Computed values

| formula | case | functional | remark | initial mean ICOHP of intact Ge–Ge backbonds, surface Ge later bonded to 1 added Cl [eV] | mean ICOHP of remaining germanium–germanium back bonds after the modification at surface Ge attached to 1 added Cl [eV] |
|---|---|---|---|---|---|
| Ge(100)-(2×1) surface with every dimer terminated by one H per atom, loaded with 1.6 HCl/nm² | 1.28 nm² cell | r2SCAN+rVV10 | a rebuilt layer, which a real surface needn't reach; from a provisional projection | -5.08 | -5.02 |